## Ta$_{5}$Mo$_{4}$Pt in P4/mmm
PET-OMAD-S (machine-learned potential) results
Voigt–Reuss–Hill shear modulus: 67.35 GPa
Young's modulus E in the Hill approximation: 183.6 GPa
C11: 328.8 GPa
C12: 177.5 GPa
C13: 161.2 GPa
C33: 347.0 GPa